a-In–Ga–Zn–O with cation ratio In:Ga:Zn = 1:1:4, O atom (bonded to 1 Ga and 3 Zn; 3.42 Å from the defect) at an O vacancy holding one H (charge +1; as H on metal; the missing O was bonded to 1 Ga and 2 Zn; nearest metals Ga at 1.7 Å, Zn at 1.9 Å, Zn at 2.9 Å, Ga at 3.4 Å and Zn at 3.4 Å)
functional: LAK on r2SCAN geometries
remark: such values missed their lab check; a learned potential made the glass
quadrupole coupling C_Q of ¹⁷O: 3.44 MHz

melt-quenched amorphous InGaZnO₄ (quench rate 3 K/ps), O atom (bonded to 2 Ga and 1 Zn; 3.14 Å from the defect) at interstitial H (charge -1; as H on metal; nearest metals In at 1.9 Å, In at 2.0 Å, Ga at 2.7 Å, Ga at 2.8 Å and Zn at 3.0 Å)
functional: DFT (r2SCAN)
remark: such values missed their lab check; a learned potential made the glass; usually not the lowest form at this charge
quadrupole coupling C_Q of ¹⁷O: 5.43 MHz
field-gradient asymmetry η: 0.49